DFT results

Compound, Symmetry, Case, Method, Mean density of states in a window of roughly ±0.4 eV centred on E_F [states/eV per atom]
Mo4Se3Te5, Pm, "P substituting for Te (site 2 of 5), 10% P", DFT (LDA), 0.343
PtCu2, I4/mmm, "neutral Pt vacancy, 27-atom cell", DFT-PBEsol, 0.491